* alpha-Al2O3, Ga_Al–Si_Al, C3-symmetric defect with net charge -1: DFT-r2SCAN ⟨d(Si–O)⟩ over 6 O neighbors of the defect Si 1.817 Å, total magnetic moment (spin contribution) 0 Bohr magnetons